Crystal  Space group  Functional  Lowest zone-centre optic mode frequency (negative when imaginary) [cm^-1]
Ir$_{2}$Pd$_{3}$  R$\bar{3}$m, no. 166  PBEsol  58.53